At the an optimally tuned hybrid (PBE-based) level, Ba3La4O9 (R3) shows a tuned share of exact exchange at short range of 23.4 % and a spread of the Wannier function that it's tuned on of 1.70 Å².
At the an optimally tuned hybrid (PBE-based) level, tetragonal CuFSeSr (P4/nmm) shows a tuned share of exact exchange at short range of 25.4 % and a spread of the Wannier function that it's tuned on of 2.58 Å².
At the an optimally tuned hybrid (PBE-based) level, tetragonal CuGaTe4Zn2 (I-42m) shows a tuned share of exact exchange at short range of 29.9 % and a spread of the Wannier function that it's tuned on of 7.00 Å².
At the an optimally tuned hybrid (PBE-based) level, orthorhombic CsCuHfSe3 (Cmcm) shows a tuned share of exact exchange at short range of 31.8 % and a spread of the Wannier function that it's tuned on of 2.98 Å².